Computed values

At the LDA (VWN) level, CuHf2Ni (Amm2) (+1.6% (010) biaxial strain) shows a theoretical VBM–CBM gap of 0.00 eV.
According to LDA+SOC, MoS2Se2Ta (P3m1) has a theoretical VBM–CBM gap of 0.00 eV.